Calculated properties

Formula & Space group & Theory & Result \\
\hline
trigonal Mg$_{2}$Au$_{3}$Ga & P$\bar{3}$m1 & r2SCAN & density 11.43 g/cm³; energy above competing phases 47 meV/atom; cohesive energy 3.20 eV/atom; states at Fermi level 0.25 per eV per atom \\
cubic Pt$_{3}$In$_{7}$ & Im$\bar{3}$m & PBEsol & density 10.94 g/cm³; energy above competing phases -12 meV/atom; states at Fermi level 0.21 per eV per atom \\
orthorhombic Cu$_{4}$Te$_{3}$Se & Pmm2 & r2SCAN & density 6.58 g/cm³; energy above competing phases 21 meV/atom; cohesive energy 3.21 eV/atom; states at Fermi level 0.58 per eV per atom \\
triclinic Na$_{2}$Mg(SO$_{3}$)$_{2}$·2H$_{2}$O & P$\bar{1}$ & r2SCAN+rVV10 & density 2.35 g/cm³; energy above competing phases 55 meV/atom; cohesive energy 4.15 eV/atom \\
orthorhombic YMnB & Cmcm & r2SCAN & density 5.44 g/cm³; energy above competing phases 240 meV/atom; cohesive energy 4.64 eV/atom; states at Fermi level 0.55 per eV per atom \\
orthorhombic ScFe$_{48}$Sn$_{15}$ & Fmm2 & r2SCAN & density 8.23 g/cm³; energy above competing phases 89 meV/atom; cohesive energy 4.26 eV/atom; states at Fermi level 0.48 per eV per atom \\
orthorhombic MoPdSi & Pnma & r2SCAN & density 8.96 g/cm³; energy above competing phases 167 meV/atom; cohesive energy 5.16 eV/atom; states at Fermi level 0.50 per eV per atom \\
rhombohedral Al$_{2}$(CN$_{2}$)$_{3}$ & R$\bar{3}$c & r2SCAN+rVV10 & density 2.50 g/cm³; energy above competing phases 59 meV/atom; cohesive energy 5.97 eV/atom \\